[HLE16] GeS₂ (Fdd2), iridium incorporated on the germanium sublattice (Ir_{Ge}) (site 1 of 2), 16.7% Ir-doped: total spin moment m_s of the cell = 1 μB, largest local magnetic moment (spin contribution) = 0.419 μB
[r2SCAN meta-GGA] KAs (P212121), neutral K vacancy (9-fold site), 32-atom cell: mean radial displacement of the defect's first coordination shell (positive outward) = -0.059 Å, maximum host-atom displacement = 0.454 Å
[HSE06 hybrid DFT] VNi3 (Pmmn), (001) surface, 8.7 Å film: computed energy gap = 0.0 eV
[r2SCAN+rVV10] CoCu2Al2 (I4mm): total magnetic moment per atom = 0.2 μB/atom
[PBEsol+SOC] Al₂InP₃ (P3m1), neutral vacant aluminum site (Vac_{Al}) (site 1 of 4), 48 atoms per supercell: largest local magnetic moment (spin contribution) = 0.231 μB, max. abs. orbital moment on a single atom = 0.001 μB
[HSE06 hybrid DFT] InGa2AsSb2 (Cm), (010) surface, 8.6 Å film: electron affinity (EA) = 3.6 eV
[r2SCAN meta-GGA] Ag₂IrY₃(101̄0) surface (P3̄m1), slab thickness = 4.3 Å: electron work function = 3.0 eV
[r2SCAN+SOC] RhRuTiZn(110) surface (F4̄3m), slab thickness = 10.6 Å: density of states within about 0.2 eV of the Fermi energy = 0.504 states/eV per atom
[PBEsol+D3(BJ)] Al₅AsSb₄ (Imm2) (remark: doubtful: it includes the strain energy of another functional's geometry): formation energy = -0.1 eV/atom
[r2SCAN meta-GGA] FeHf₂V₃(101̄0) surface (P6₃/mmc), slab thickness = 4.4 Å: electron work function = 3.6 eV
[DFT-LDA] B2 PdAl (Pm-3m): density of states within about 0.4 eV of the Fermi energy = 0.339 states/eV per atom
[DFT-LDA] Mo₂Se₆V (Cm): computed energy gap = 0.0 eV
[HSE06 hybrid DFT] Ca₂N₃V (Cmc2₁), arsenic incorporated on the nitrogen sublattice (As_{N}) (4-fold site), 1/18 substitution: unit-cell parameter a = 10.73 Å, lattice constant b = 6.382 Å, unit cell dimension c = 5.431 Å, average distance from the impurity site to the 2 nearest atoms = 2.395 Å, atomic volume change ΔΩ/Ω_0 = 3.446 %
[DFT-LDA] AlB₂LuO₆ (R3̄), chlorine incorporated on the oxygen sublattice (Cl_{O}), 1/24 substitution (remark: doubtful: it includes the strain energy of another functional's geometry): substitution energy = 7.0 eV
[HSEsol] CaLa₅(110) surface (P4/mmm), slab thickness = 10.3 Å: electron work function = 2.8 eV
[MACE-MPA-0 (machine-learned potential)] Al₂N₆Sc₃Y (Cm): S-wave velocity of the polycrystalline material = 4.352 km/s, Debye temperature from elastic constants = 646.0 K
[MACE-MPA-0+D3(BJ) (machine-learned potential)] Se₁₀Sn₂TiZr₂ (C2/m), neutral vacant selenium site (Vac_{Se}) (next to 2 Ti and 1 Zr), 30-atom cell, μ_i = μ_i(pure element): formation enthalpy = 1.9 eV
[DFT (PBEsol)] Fe₃La₂(101̄0) surface (P3̄m1), slab thickness = 7.0 Å: average nearest-neighbor distance = 2.328 Å, film thickness measured between the outermost atomic centers = 5.779 Å, minimum atomic pair distance r_min = 2.263 Å
[r2SCAN+rVV10] chalcopyrite MgSiAs2 (I-42d), Fe substituting for Si, 1 in 8 (remark: doubtful: it includes the strain energy of another functional's geometry): substitution energy = 1.7 eV
[MACE-MPA-0 (machine-learned potential)] Ba₅F₂N₄Nb (Amm2), oxygen incorporated on the nitrogen sublattice (O_{N}) (4-fold site), 1/16 substitution: substitution energy = -3.0 eV
[SevenNet-l3i5 (machine-learned potential)] Al4GaP3As2 (Cm): formation energy = -0.6 eV/atom
[r2SCAN meta-GGA] BaBi2O6 (Fddd): unit-cell parameter a = 7.960 Å, lattice constant b = 8.137 Å, unit cell dimension c = 19.29 Å
[r2SCAN meta-GGA] Cd₃SSeTe(101̄0) surface (P6₃mc), slab thickness = 7.5 Å: electron affinity (EA) = 4.1 eV
[rev-vdW-DF2] O₈RhSe₂ (C2/m): total magnetic moment per atom = 0.1 μB/atom
[HSE06 hybrid DFT] MgO, cobalt incorporated on the magnesium sublattice (Co_{Mg}), 1/27 substitution: computed gap between the highest occupied and lowest unoccupied levels = 3.663 eV, total spin moment m_s of the cell = 3 μB, largest local magnetic moment (spin contribution) = 2.685 μB
[DFT-LDA] CaLa2Ni2 (Cmmm), (100) surface, 6.2 Å film (remark: doubtful: it includes the strain energy of another functional's geometry): surface formation energy = 1.0 J m-2
[DFT (PBEsol)] CoMnRuSi(110) surface (F4̄3m), slab thickness = 8.1 Å: electron work function = 4.8 eV
[SevenNet-0 (machine-learned potential)] infinite-layer CuO₂Sr, calcium incorporated on the strontium sublattice (Ca_{Sr}), 1/8 substitution: substitution energy = -0.1 eV
[DFT-LDA] InIr₂Nb₂(100) surface (P4/mbm), slab thickness = 11.5 Å: density of states within about 0.2 eV of the Fermi energy = 0.832 states/eV per atom
[SOGGA] Fe₉Ni₂Pt (P4/mmm), aluminum incorporated on the iron sublattice (Al_{Fe}) (next to 8 Fe), 1/18 substitution (remark: doubtful: it includes the strain energy of another functional's geometry): substitution energy = -0.9 eV
[DFT (PBEsol)] LaCoBC (P4/nmm): density of states within about 0.2 eV of the Fermi energy = 0.957 states/eV per atom, near-E_F spin polarization = -38.55 %, Voigt–Reuss–Hill shear modulus = 52.98 GPa, Young's modulus (Voigt–Reuss–Hill average) = 141.0 GPa, C11 = 210.8 GPa, C12 = 114.5 GPa
[BEEF-vdW] CdCl₂OPb(010) surface (P2₁/c), slab thickness = 6.0 Å: electron affinity (EA) = 3.8 eV